According to hybrid DFT (HSE06), complex of O_S and an adjacent in-plane V_S in a free-standing 2H-phase MoS$_{2}$ monolayer (remark: not checked against measurements) has a pairing energy for neutral defects (energy cost of separating the pair) of 0.02 eV.
According to hybrid DFT (HSE06), a free-standing 2H-WSe$_{2}$ monolayer containing W_Se next to V_Se in the opposite Se sublayer (remark: not checked against measurements) has a pairing energy for neutral defects (energy cost of separating the pair) of 0.67 eV.
At the r2SCAN+rVV10 level, neighbouring O_B + V_N pair in unsupported monolayer h-BN (remark: the same atoms are lower as another defect; not checked against measurements) shows a pairing energy for neutral defects (energy cost of separating the pair) of 6.16 eV.
At the rev-vdW-DF2 level, complex of N_S and an adjacent in-plane V_S in a free-standing 2H-phase WS$_{2}$ monolayer (remark: not checked against measurements) shows a pairing energy for neutral defects (energy cost of separating the pair) of 0.05 eV.
According to rev-vdW-DF2, hafnium atom replacing molybdenum next to a missing selenium atom in a free-standing 2H-MoSe$_{2}$ monolayer (remark: not checked against measurements) has a pairing energy for neutral defects (energy cost of separating the pair) of 0.19 eV.
At the r2SCAN+rVV10 level, N on Te's site beside a vacancy of Te across the layer in free-standing monolayer 2H-MoTe2 (remark: not checked against measurements) shows a pairing energy for neutral defects (energy cost of separating the pair) of 1.37 eV.